DFT results

r2SCAN+D3(BJ) run on TiReSn2S8 (space group C2/m), at the lattice parameters of ZrReSn2S8 finished: computed band gap = 0.0 eV
RPA@r2SCAN run on RbI (space group F-43m) finished: energy relative to the rocksalt structure = 152.6 meV/atom
r2SCAN+D3(BJ)-ATM run on Ba3SiSe3SO (space group Cm) finished: highest zone-centre vibration of the computed cell = 888.1 cm⁻¹, energy of mixing from Ba3SiS4O and Ba3SiSe4O in the R3m structure = -3.721 meV/atom
HSE run on Sc4PSe3 (space group Pm-3m) finished: computed band gap = 0.0 eV
r²SCAN run on Rb5NaO2Te (space group P4/mmm) finished: volume = 36 Å³ per atom
GGA-PBEsol run on Ag2AlBTe3Se (space group P1) finished: volume = 25 Å³ per atom
r2SCAN+D4 run on La2CuBiS5 (space group Ima2) finished: volume = 22 Å³ per atom
PET-OMat-S+D3(BJ) (machine-learned potential) run on Ba2TiPdO6 (space group Fm-3m) finished: lowest optical phonon at the zone centre (negative if imaginary) = 129.8 cm⁻¹, mean lattice thermal conductivity at 300 K = 4.964 W/(m K), mean lattice thermal conductivity at 300 K with a single isotope of each element = 4.991 W/(m K)